Computed values

amorphous In-Ga-Zn-O (In:Ga:Zn = 2:1:3), Zn atom (bonded to 4 O; 3.21 Å from the defect) at an O vacancy holding one H (charge -1; as H on metal; the missing O was bonded to 2 In, 1 Ga and 1 Zn; nearest metals In at 1.8 Å, In at 2.2 Å, Ga at 2.4 Å, Zn at 2.8 Å and Zn at 3.4 Å) by r2SCAN (remark: not checked against measurements; a learned potential made the glass; it may ionize in a larger cell; metals trap two of the electrons, and in HSE06 such forms are almost never as stable as charge +1; includes a lasting rearrangement of the glass; without the cell's charged background, about 0.2 eV higher per unit of positive charge; with the core hole its sign may differ) -> Zn 1s binding energy shift without final-state effects, relative to the Zn average in the defect-free film 0.14 eV, Zn 1s BE shift (initial state only, same atom, defective minus pristine) 0.02 eV
Ga-Zn-O in the amorphous phase (Ga:Zn at. ratio 2:1), Zn atom (bonded to 4 O; 3.73 Å from the defect) at an O vacancy with one H 2.3 Å away (charge -1; as H on metal; the missing O was bonded to 2 Ga and 1 Zn; the metals nearest to the vacant site are Zn at 1.2 Å, Ga at 1.7 Å, Ga at 2.5 Å, Ga at 3.0 Å and Ga at 3.1 Å) by r2SCAN (remark: not checked against measurements; a learned potential made the glass; metals trap two of the electrons; without the cell's charged background, about 0.2 eV higher per unit of positive charge; with the core hole its sign may differ) -> Zn 1s binding energy shift without final-state effects, relative to the Zn average in the defect-free film 0.19 eV, Zn 1s BE shift (initial state only, same atom, defective minus pristine) -0.07 eV
amorphous In-Ga-Zn-O (In:Ga:Zn = 1:3:6), Zn atom (bonded to 4 O; 2.65 Å from the defect) at interstitial H (charge -1; as a hydroxyl; nearest metals Zn at 2.6 Å, Zn at 2.6 Å, Zn at 2.6 Å, Ga at 2.7 Å and Zn at 2.7 Å) by r2SCAN (remark: not checked against measurements; a learned potential made the glass; metals trap two of the electrons, and in HSE06 such forms are almost never as stable as charge +1; includes a lasting rearrangement of the glass; without the cell's charged background, about 0.2 eV higher per unit of positive charge; with the core hole its sign may differ) -> Zn 1s binding energy shift without final-state effects, relative to the Zn average in the defect-free film 0.01 eV, Zn 1s BE shift (initial state only, same atom, defective minus pristine) -0.16 eV
In-Zn-O in the amorphous phase (In:Zn at. ratio 1:5), Zn atom (bonded to 4 O; 2.58 Å from the defect) at interstitial H (charge +1; as a hydroxyl; nearest metals Zn at 2.4 Å, Zn at 2.4 Å, Zn at 2.5 Å, Zn at 2.6 Å and Zn at 2.7 Å) by r2SCAN (remark: not checked against measurements; a learned potential made the glass; includes a lasting rearrangement of the glass; without the cell's charged background, about 0.2 eV higher per unit of positive charge; with the core hole its sign may differ) -> Zn 1s binding energy shift without final-state effects, relative to the Zn average in the defect-free film -0.02 eV, Zn 1s BE shift (initial state only, same atom, defective minus pristine) 0.01 eV